First-principles data

DFT-LDA gives a 2D sheet of Ga<sub>3</sub>Se<sub>2</sub>S an electron affinity of 3.70 eV.
PBE+D3(BJ) gives the tetragonal SnSiO<sub>4</sub> (100) surface in #113 (t<sub>film</sub> = 9.1 Å) an electron affinity of 5.52 eV.